Computed values

| crystal | symmetry | case | method | remark | result |
|---|---|---|---|---|---|
| trigonal Be3Hg2ZnS6 | P3m1, no. 156 | - | sX-LDA | - | volume per atom 18 Å³ per atom |
| ScHf2Pt3 | P4/mmm | - | PET-OMAD-S (machine-learned potential) | - | minimum optical phonon frequency ω_min at the Γ point (imaginary modes negative) 43.59 1/cm |
| tetragonal ordered ZnS0.6Te0.4 | I-4m2, no. 119 | - | GGA-PBEsol | - | incompressibility 65 GPa |
| rhombohedral Ga2Al3P2Sb3 | R3m, no. 160 | - | PET-MAD-S 1.6 (machine-learned potential) | - | minimum optical phonon frequency ω_min at the Γ point (imaginary modes negative) 37.50 1/cm; mean κ_lat (T = 300 K) 22.35 W/m·K; κ_L perpendicular to c at 300 K 25.83 W/m·K; c-axis lattice thermal conductivity at 300 K 15.39 W/m·K; isotopically pure lattice thermal conductivity κ_pure at 300 K, averaged over x, y and z 22.74 W/m·K |
| tetragonal ordered Sn0.375Si0.625 | I-42m, no. 121 | - | HSE12 | - | minimum optical phonon frequency ω_min at the Γ point (imaginary modes negative) 84.75 1/cm |
| monoclinic In2B2As3Sb | Cm, no. 8 | - | GGA-PBEsol | - | D(E) averaged from about 0.4 eV below to about 0.4 eV above E_F 0.215 states/eV per atom |
| triclinic RbHgBiBrCl5 | P1, no. 1 | - | GGA-PBEsol | - | average electron effective mass 0.95 mₑ |
| orthorhombic Ru2ZnAl3 | Cmmm, no. 65 | - | SevenNet-l3i5 (machine-learned potential) | - | minimum optical phonon frequency ω_min at the Γ point (imaginary modes negative) 53.33 1/cm |
| orthorhombic InGa2N3 | Imm2, no. 44 | at 7.5 gigapascals | LDA (VWN) | - | theoretical min. direct gap 0.931 eV |
| orthorhombic BaSr2CaO4 | Cmmm, no. 65 | - | rigid-ion Morse (force field) | - | incompressibility 79 GPa |
| tetragonal TiIrRh2 | P4/mmm, no. 123 | - | r²SCAN | - | length of lattice vector a 3.823 Å; c 3.846 Å; D_calc 13.17 g/cm³; average nearest-neighbour interatomic distance 2.703 Å; mean nearest-neighbour (NN) distance of rhodium for a coordination number of 12 2.709 Å |
| tetragonal BeCdSi2As4 | I-4, no. 82 | [001] axis strained uniaxially by -1.5% | HSE | - | volume per atom 21 Å³ per atom |
| orthorhombic PbGe5Si2 | Pmm2, no. 25 | - | HISS+SOC | - | volume per atom 23 Å³ per atom |
| monoclinic CdMgSSe | Cm, no. 8 | - | evGW0@r2SCAN | - | theoretical energy band gap 3.2 eV |
| monoclinic AgHgPO4 | Pc, no. 7 | - | GGA-PBEsol | doubtful: two programs disagree under PBEsol | theoretical energy band gap 1.1 eV |
| monoclinic ordered MoS1.75Se0.25 | Cm, no. 8 | - | r2SCAN+D3(BJ) | - | E_form -1.0 eV/atom |
| Al4TiSnO10 | Amm2 | - | PBE0-1/3 | - | theoretical min. direct gap 6.901 eV; VRH shear modulus G 98.31 GPa; Young's modulus (Voigt–Reuss–Hill average) 254.0 GPa; Poisson's ratio (Hill) 0.292; longitudinal wave velocity of the polycrystalline aggregate 8.775 km/s; polycrystalline shear wave velocity 4.759 km/s |
| trigonal Ca2SnTe3 | P-3m1, no. 164 | - | PET-OMat-S (machine-learned potential) | without LO-TO splitting | ω_max(Γ) 209 1/cm |
| orthorhombic Cd2HgS2Se | Imm2, no. 44 | - | GGA-PBEsol | - | VRH shear modulus G 16.30 GPa; Young's modulus (Voigt–Reuss–Hill average) 44.69 GPa; Poisson's ratio (Hill) 0.371; longitudinal wave velocity of the polycrystalline aggregate 3.623 km/s; polycrystalline shear wave velocity 1.642 km/s |
| cubic TiNbAl4 | F-43m, no. 216 | - | MACE-MPA-0 (machine-learned potential) | - | minimum optical phonon frequency ω_min at the Γ point (imaginary modes negative) 105.8 1/cm |
| AlTlBi2 | I-42d | - | r²SCAN | - | volume per atom 36 Å³ per atom |
| Cs2MgI4 | I4/mmm | - | BLYP | - | incompressibility 8 GPa |
| trigonal ordered Rb0.5K2.5P | P3m1, no. 156 | - | GGA-PBEsol | - | incompressibility 15 GPa |
| monoclinic ordered InSe0.5S0.5 | Cm, no. 8 | [010] axis strained uniaxially by -1% | HSE06+D3(BJ) | - | theoretical min. direct gap 2.217 eV |